Computed values

| formula | system | theory | remark | result |
|---|---|---|---|---|
| otherwise clean Si(001)-2×1 with one P atom occupying the closest equivalent top site that is not bonded to the site | reaction SiH2Cl* → SiHCl* + H* (decomposition of an adsorbed fragment; the group's H moves to a surface Si atom that is three or more bonds from its site, and its Si atom bonds to a surface Si atom that is two bonds from its site) at the two atoms of one dimer (Si-SiH2Cl and Si-Cl), surface cell area 2.36 nm² | r²SCAN+rVV10 | a bare dimer is flat rather than buckled in some state; its electronic state is in doubt | zero-point correction to the activation barrier -0.09 eV |
| AlF₃/RhAl(110) with mixed Al/Rh termination | - | RPBE//rev-vdW-DF2 | the same calculation in rev-vdW-DF2 missed its lab check | adsorption energy (negative if bound) -1.35 eV; formation energy (against Al(s), HF(g) and H2(g)) -4.86 eV |
| amorphous HfO2 with 6.7 OH per nm² | reaction O-H* + Hf(OtBu)4 → O-Hf(OtBu)3* + tBuOH (Hf(OtBu)4 = tetrakis(tert-butoxo)hafnium) at a full inhibitor layer of bis(dimethylamino)dimethylsilane (bound by SiMe2(NMe2)2 + H* → SiC4H12N* + C2H7N; 1.7 per nm²), 1.19 nm² cell, gas at 10 Pa | transition-state theory on rev-vdW-DF2//r²SCAN+rVV10 | not checked against measurements; a higher saddle may lie on the way; a surface atom is drawn up, over an unknown barrier; an unconfirmed saddle; one patch of a glass that a learned potential made; with estimated vibrations | log10 of the reaction probability per collision (250 °C) -16.6 |
| reaction Ti(CH3)(Cp)* → Ti(CH3)* + (Cp)* on Si-terminated C54-TiSi2(111) | - | harmonic transition-state theory on r²SCAN+rVV10//rev-vdW-DF2 | the same calculation in rev-vdW-DF2 missed its lab check on barriers; the surface itself rearranges | log10 of the backward rate constant in s⁻¹ (300 °C, per site at unit coverages) 5.8 |
| amorphous form of InGaZnO₄ | Ga atom (bonded to 4 O; 3.41 Å from the defect) at an O vacancy (charge +2; the missing O was bonded to 1 In, 1 Ga and 1 Zn; nearest metals Zn at 2.0 Å, Ga at 2.3 Å, In at 2.5 Å, Ga at 3.1 Å and Ga at 3.3 Å) | r2SCAN meta-GGA | not checked against measurements; a learned potential made the glass; without the cell's charged background, about 0.2 eV higher per unit of positive charge; with the core hole its sign may differ | initial-state Ga 1s binding-energy shift (relative to its element's mean in the defect-free film) 0.53 eV; initial-state Ga 1s binding-energy shift (relative to the same atom without the defect) 0.61 eV |
| non-crystalline In–Ga–Zn oxide with [In]:[Ga]:[Zn] = 2:1:1 | In atom (bonded to 6 O at 2.10 to 2.60 Å), sample 7, generated by quenching, no defect introduced | r²SCAN with semicore states | such values missed their lab check, which had only other elements; a learned potential made the glass | quadrupole coupling C_Q of ¹¹⁵In 153 MHz |
| Sn_2/NH-TiN(111) (full NH layer on the next N sites) | unreacted with the surface | DFT (PBEsol) | the same calculation in r2SCAN+rVV10 missed its lab check; an idealized termination | energy of the heaped or upright form less the flat-lying form 0.98 eV |
| amorphous In-Ga-O with In:Ga = 3:1 | 15 O atoms (those within 4 Å of the defect) at an O vacancy (charge 0; the missing O was bonded to 1 In and 2 Ga; nearest metals Ga at 2.0 Å, In at 2.0 Å, Ga at 2.7 Å, Ga at 3.2 Å and In at 3.5 Å) | r2SCAN meta-GGA | not checked against measurements; a learned potential made the glass | mean initial-state O 1s binding-energy shift (relative to the same atoms without the defect) 0.00 eV |